Computed values

- Li2BaSi2N4 in P2/m: HSE06 theoretical least direct gap 4.53 eV, density 3.42 g/cm³
- K3Fe4S6 in C2/m: r2SCAN formation energy -1.0 eV per atom